First-principles data

formula	space group	system	theory	remark	result
trigonal NiAuIn2	#164	-	DFT-PBEsol	-	K_0 102 GPa
orthorhombic BaCaZnAs2	#36	-	DFT-HSE06	-	computed electronic band gap 1.13 eV
orthorhombic Ag3AsSe4	#31	(100) slab, d_slab = 11.9 Å	HLE17	-	computed smallest direct gap 0.812 eV
Ti2Rh3Cu	P-3m1	neutral Rh vacancy (next to 3 Cu, 6 Rh and 5 Ti), 36-atom cell, from the pure elements	optB88-vdW	doubtful: it includes the strain energy of another functional's geometry	energy of formation 1.92 eV